First-principles data

MACE-MPA-0 (machine-learned potential) gives ordered Hg0.5Cd0.5Se (space group R3m, rhombohedral) (remark: without LO-TO splitting) a highest-frequency Γ mode without LO–TO splitting of 173 1/cm.

HSE06 gives Mg4ZnO5 (space group Immm) a computed Eg (direct) of 5.464 eV.

r2SCAN predicts that Ga2AlAsSb2 (space group I-4m2, tetragonal) has a bulk modulus K of 65 GPa.

MACE-MPA-0 (machine-learned potential) gives GaAlBN3 (space group Imm2, orthorhombic) (remark: without LO-TO splitting) a highest-frequency Γ mode without LO–TO splitting of 911 1/cm.